Q: What does HSE06 give for cubic NpRbO3 in Pm-3m?
A: The calculated least direct gap is 2.71 eV.

Q: What does HSE06 give for orthorhombic CrGaMg2N4 in Pmn2_1?
A: The calculated least direct gap is 2.14 eV.